With Boltzmann equation in PET-MAD, on a structure that the potential relaxed and DFT didn't, we obtain for GaCoO3 (R-3) (temperature: 300) an isotropic average of the lattice thermal conductivity κl at 300 K from MLP-based BTE calculations of 20.26 W/m·K, a κL along the highest-κL direction (BTE, MLIP, 300 K) of 20.57 W/m·K, a lattice contribution to the thermal conductivity at 300 K, minimized over direction (Boltzmann equation, ML interatomic potential) of 20.11 W/m·K, a MLIP-based Boltzmann-transport lattice thermal conductivity anisotropy (highest/lowest direction) at 300 K of 1.02, an average isotopically pure lattice thermal conductivity at 300 K (BTE, machine-learning potential) of 20.44 W/m·K and a mean ratio of phonon linewidth to phonon frequency at 300 K from the Boltzmann equation with MLIP force constants of 1.0 %.

Calculations on YDyO2Se (P-3m1) (temperature: 300) with Boltzmann equation in PET-OMat, on a structure that the potential relaxed and DFT didn't yield an isotropic average of the lattice thermal conductivity κl at 300 K from MLP-based BTE calculations of 8.31 W/m·K, an average isotopically pure lattice thermal conductivity at 300 K (BTE, machine-learning potential) of 8.76 W/m·K, a relative contribution of four-phonon processes to the scattering of heat-carrying modes at 300 K, from the Boltzmann transport equation with a machine-learned potential of 5 % and a phonon mean free path at 50% cumulative lattice thermal conductivity at 300 K (BTE, machine-learning potential) of 31.7 nm.